Simulation summary

Q: What does DFT (PBEsol) give for tetragonal hafnium nickel silicide (HfNi2Si2) (I4/mmm)?
A: The electronic DOS in a window of about ±0.4 eV centered on the Fermi energy is 0.538 states/eV per atom.

Q: What does DFT (PBEsol) give for an Au-for-Pt substitution (11-fold site) in tetragonal manganese platinum phosphide (MnPt5P) (P4/mmm) (1 out of 20) (remark: doubtful)?
A: The net magnetic moment of the simulation cell (spin only) is 18.13 Bohr magnetons.

Task: estimate the mTASK result for a (11-20)-oriented surface of hexagonal sodium beryllium phosphide (NaBeP) (P-6m2) (slab thickness = 20.1 Å).
Answer: electron affinity 2.16 eV

Task: estimate the r2SCAN meta-GGA result for a Pt-for-Mo substitution in molybdenite (moly disulfide) (P63/mmc) (1 out of 8) (remark: doubtful: it includes the strain energy of another functional's geometry).
Answer: substitutional energy 4.61 eV

Q: What does HSE06 hybrid DFT give for a (11-20)-oriented surface of trigonal C2Ge2Nb3Ti (P3m1) (slab thickness = 7.9 Å)?
A: The calculated energy band gap is 0.00 eV.

Task: estimate the r2SCAN meta-GGA result for a Sn-for-As substitution (6-fold site) in monoclinic As2BaO6 (C2/c) (1 out of 8).
Answer: net magnetic moment of the simulation cell (spin only) 1 Bohr magnetons and largest local magnetic moment (spin contribution) 0.103 Bohr magnetons

Task: estimate the r2SCAN meta-GGA result for a Ni-for-Cr substitution in cubic CrIr7 intermetallic (Fm-3m) (1 out of 4) (remark: doubtful).
Answer: unit-cell edge length a 7.651 Å, mean dopant-site bond length (CN = 12) 2.707 Å and ΔV/V (per-atom volumes) -0.335 %

Task: estimate the DFT (PBEsol) result for Pb3Sn3S2Se4 (P-3m1).
Answer: single-crystal elastic constant C44 50.10 GPa, Poisson's ratio νH in the Hill approximation 0.265, polycrystalline longitudinal sound velocity 3.725 km s⁻¹, S-wave velocity of the polycrystalline material 2.107 km s⁻¹ and Debye temperature (elastic) 234.3 K